Computed values

DyFe4Ni5Au2 [P4/mbm] by DFT (PBE) => lattice constant a 8.145 Å, lattice constant c 4.939 Å
LaIr$_3$Ge$_2$ [P6/mmm, No. 191] by DFT (PBEsol) => lattice constant a 5.632 Å, lattice constant c 3.803 Å, density 13.68 g/cm³, mean distance to the nearest neighbour 2.627 Å, shortest distance from Ir to its first shell of neighbours 2.502 Å, longest distance from Ir to its first shell of neighbours 2.816 Å
YLuO$_3$ [P3m1, No. 156], -3% (0001) biaxial strain by DFT (PBE) => lattice constant a 3.528 Å, lattice constant c 6.060 Å, density 7.926 g/cm³, mean distance to the nearest neighbour 2.217 Å, shortest distance from Lu to its first shell of neighbours 2.126 Å, longest distance from Lu to its first shell of neighbours 2.344 Å
titanium monoaluminide [P4/nmm, No. 129] by DFT (PBEsol) => lattice constant a 2.928 Å, lattice constant c 7.505 Å, density 3.862 g/cm³, mean distance to the nearest neighbour 2.754 Å, shortest distance from Ti to its first shell of neighbours 2.754 Å, longest distance from Ti to its first shell of neighbours 2.928 Å; vs lab value: TiAl (P4/mmm): density = 3.8 g/cm³ (given as specific gravity)
ZrWN$_2$ [P$\bar{6}$m2, No. 187], uniaxially strained by +1% along [0001] by DFT (PBE) => lattice constant a 2.964 Å, lattice constant c 5.841 Å, density 11.33 g/cm³, mean distance to the nearest neighbour 2.198 Å, shortest distance from W to its first shell of neighbours 2.143 Å, longest distance from W to its first shell of neighbours 2.143 Å
ZrWSi$_2$ [Pmmm, No. 47], external pressure of 9 GPa by r2SCAN meta-GGA => lattice constant a 3.475 Å, lattice constant b 3.874 Å, lattice constant c 4.528 Å, density 9.025 g/cm³, mean distance to the nearest neighbour 2.602 Å, shortest distance from Si to its first shell of neighbours 2.602 Å
Pb$_3$HfNb$_2$O$_9$ [Cmmm, No. 65], -1% (001) biaxial strain by r2SCAN meta-GGA => lattice constant a 5.721 Å, lattice constant b 17.11 Å, lattice constant c 4.106 Å, density 9.337 g/cm³, mean distance to the nearest neighbour 2.181 Å, shortest distance from Nb to its first shell of neighbours 1.990 Å
ordered Sc$_{0.4}$In$_{0.2}$Al$_{0.4}$N [R$\bar{3}$m, No. 166], +1.5% (0001) biaxial strain by DFT (PBEsol) => lattice constant a 3.123 Å, lattice constant c 37.52 Å, density 5.168 g/cm³, mean distance to the nearest neighbour 2.166 Å, shortest distance from In to its first shell of neighbours 2.303 Å, longest distance from In to its first shell of neighbours 2.303 Å
Tl2AgTiF6 [Fm-3m] by DFT (PBE) => lattice constant a 9.058 Å, density 6.065 g/cm³, mean distance to the nearest neighbour 2.247 Å, shortest distance from F to its first shell of neighbours 1.916 Å, longest distance from F to its first shell of neighbours 1.916 Å
NiCuAl2 [P4/mmm], +2.4% biaxial strain in the (001) plane by DFT (PBEsol) => lattice constant a 2.962 Å, lattice constant c 5.658 Å, density 5.895 g/cm³, mean distance to the nearest neighbour 2.512 Å, shortest distance from Cu to its first shell of neighbours 2.559 Å, longest distance from Cu to its first shell of neighbours 2.559 Å
TiSn$_2$S$_5$Se [P3m1, No. 156], uniaxially strained by +1.5% along [0001] by PBE+D3(BJ) => lattice constant a 3.594 Å, lattice constant c 17.54 Å, density 4.440 g/cm³, mean distance to the nearest neighbour 2.538 Å, shortest distance from Ti to its first shell of neighbours 2.435 Å, longest distance from Ti to its first shell of neighbours 2.598 Å
D03 Fe$_3$Ni by DFT (PBEsol) => lattice constant a 5.620 Å, density 8.463 g/cm³, mean distance to the nearest neighbour 2.434 Å, shortest distance from Ni to its first shell of neighbours 2.434 Å, longest distance from Ni to its first shell of neighbours 2.434 Å